Computed values

r²SCAN run on monoclinic Cd₃PbSe₂Te₂ (space group Cm, no. 8), Cl_Se defect (4-fold site), 1 in 8 finished: substitutional energy = 0.23 eV
PET-OMat-S (machine-learned potential) run on tetragonal Bi₄Ca₄RbKCs₂ (space group I4mm, no. 107) finished: compression modulus = 15 GPa
r²SCAN run on trigonal Hf₃CdMg₂N₆ (space group P31m, no. 157) finished: electron effective mass = 0.80 m_e
r2SCAN+D3(BJ) run on triclinic Y₂CBrCl (space group P1, no. 1) (remark: doubtful) finished: hole effective mass (harmonic mean over directions) = 1.163 m_e
r²SCAN run on GaAl5N6 (space group P3m1), neutral N vacancy (site 2 of 6), 48-atom cell finished: mean radial shift ⟨Δr⟩ of the defect's first neighbours (negative if inward) = -0.040 angstrom, maximum displacement of a host atom from its unrelaxed position = 0.091 angstrom
MS0 run on trigonal AlWV(11-20) surface (space group P3m1, no. 156), 8.7 Å film (remark: doubtful: it includes the strain energy of another functional's geometry) finished: γ_surf = 2.72 J/m^2
r²SCAN run on monoclinic Bi₂In₂Cu (space group C2/c, no. 15) finished: a-axis lattice constant = 6.453 angstrom, unit cell dimension b = 12.32 angstrom, c-axis length = 6.428 angstrom
HSEsol run on orthorhombic Ru₂GdB₂(010) surface (space group Fddd, no. 70), 4.4 Å film finished: net magnetization = 1.40 μB per atom
TM run on tetragonal Fe₄SrBaSe₈ (space group P4/m, no. 83) (remark: not the ground state; doubtful: it includes the strain energy of another functional's geometry) finished: formation energy from the elements = -0.69 eV per atom
GGA-PBEsol run on tetragonal Ag₂Pd₉Mo (space group P4/mmm, no. 123), Cu_Pd defect (site 1 of 4), 1 in 18 finished: DOS within ~0.4 eV of EF = 0.974 states/eV per atom
vdW-DF-C09 run on Au2Ag (space group Pnma) finished: V/N = 17.2 A^3/atom
HSE run on monoclinic Ge₆SiC(010) surface (space group Cm, no. 8), 3.8 Å film finished: E_vac − E_CBM = 4.12 eV
PBEsol+DMFT run on elpasolite CrNaK₂F₆(110) surface, 11.7 Å film finished: largest long-lived d-shell local moment in the paramagnetic state = 2.924 Bohr magnetons, largest instantaneous d-shell moment m_inst = 3.008 Bohr magnetons
revTPSS run on monoclinic InAlW₂O₈ (space group Cm, no. 8) (remark: doubtful: it includes the strain energy of another functional's geometry) finished: formation energy from the elements = -2.08 eV per atom
HSE run on trigonal Al₂TbSi₂ (space group P-3m1, no. 164) (remark: doubtful: the run may have ended in a false, metastable or unconverged electronic or spin state) finished: net magnetization = 1.16 μB per atom
HSE run on tetragonal NiK₂O₂(110) surface (space group I4/mmm, no. 139), 5.5 Å film finished: largest on-site spin moment = 1.477 Bohr magnetons